Calculated properties

Task: estimate the r2SCAN on r2SCAN+rVV10 geometries result for an isolated slab with 5 metal-atom layers built from bulk P42/nmc ZrO2 in the (101) orientation (indexing cell 3.6 Å × 3.6 Å × 5.2 Å, HF uptake of 4 per 45 Å² per side) (remark: not checked against measurements).
Answer: surface energy γ (mean of both faces, relative to the crystal and free HF at 0 K) -1.02 J m⁻², formation energy relative to monoclinic P21/c bulk and gas-phase HF at 0 K -209.1 meV per cation, energy of the uncleaved crystal above the bulk monoclinic phase (space group P21/c) 79.8 meV per cation and integral adsorption energy per HF, starting from the uncovered film (negative for exothermic uptake) -1.601 eV

Q: What does r2SCAN+rVV10 give for a free-standing (001) film of 6 cation layers cut from tetragonal (P42/nmc) Hf0.5Zr0.5O2 (indexed on a 3.6 × 3.6 × 5.2 Å cell, Hf and Zr in alternate planes, with 2 HCl taken up on each face per 26 Å² cell) (remark: not checked against measurements)?
A: The surface energy γ (mean of both faces, relative to the crystal and free HCl at 0 K) is -0.18 J m⁻², the formation energy relative to monoclinic P21/c bulk and gas-phase HCl at 0 K is 46.8 meV per cation, the energy of the uncleaved crystal above the bulk monoclinic phase (space group P21/c) is 94.5 meV per cation and the integral adsorption energy per HCl, starting from the uncovered film (negative for exothermic uptake) is -1.505 eV.

Task: estimate the r2SCAN+rVV10 result for an isolated slab with 12 metal-atom layers built from bulk P42/nmc HfO2 in the (100) orientation (indexed with a = 3.6 Å, b = 3.6 Å, c = 5.2 Å, no adsorbates) (remark: not checked against measurements; it may have no barrier to the lower form; only metastable).
Answer: surface energy γ (mean of both faces) 1.86 J m⁻², E_rel (reference: bulk monoclinic P21/c) 482.8 meV per cation, E_rel with respect to the lowest minimum located for this film 29 meV per cation and unsigned vacuum potential jump ΔV_vac between opposite faces 0.97 eV